Simulation summary

| formula | symmetry | system | method | result |
|---|---|---|---|---|
| Ba3Zn2Sn4 | C2/m, No. 12 | +1% biaxial strain in the (001) plane | HSE | near-Fermi-level density of states (DOS, window half-width ≈ 0.2 eV) 0.179 states/eV per atom; strain energy E_s 1.698 meV per atom; mean biaxial stress (tension positive) 0.851 GPa |
| Sc2MnCuGe4 | Amm2, No. 38 | - | LDA | near-Fermi-level density of states (DOS, window half-width ≈ 0.2 eV) 0.571 states/eV per atom; spin polarization P close to the Fermi level -33.77 %; largest atomic spin magnetic moment 0.931 μB |